Calculated properties

[HSE06] Er2(SO4)3 in Pbcn, No. 60 (remark: 4f levels left out): theoretical direct band gap = 7.79 eV, theoretical band gap in the presence of spin-orbit coupling = 7.78 eV